r²SCAN+rVV10 run on K2HgAuCl6 (#12) finished: Au spin moment magnitude (with SOC) = 0.38 μB